Calculated properties

Q: What does HSE06 ΔSCF on r2SCAN+rVV10 geometries give for a C atom (in C6H17HfN2O2; bonded to 2 H, N and C; one of 2 alike) of the adsorbed product of the step O-Hf(NEtMe)3* + H2O2 → O-Hf(NEtMe)2(OOH)* + HNEtMe (earlier: Hf(NEtMe)4 binds at O-H and loses NEtMe as HNEtMe) on low-cristobalite SiO₂ (101) facet terminated by single silanols at 4.9/nm² (coverage 0.61 per nm²) (remark: not checked against measurements; the product may have lower forms)?
A: The core-level C 1s binding-energy shift (relative to C bonded to 2 H, N and C in gaseous Hf(NEtMe)4) is -0.20 eV.